Simulation summary

According to MACE-MPA-0 (machine-learned potential), Fe4CSi3 (space group R3) has a ΔEf of -0.15 eV per atom.
According to PET-OMat-S (machine-learned potential), Bi5SbSe6 (space group P3m1) (remark: doubtful: it includes the strain energy of another functional's geometry) has a ΔEf of -0.29 eV per atom.